Simulation summary

r2SCAN predicts that matlockite-type SrFI has a mean electron mass of 0.45 m_e.

PBEsol gives SnSi3Se8 [P-4] a mean electron mass of 0.41 m_e.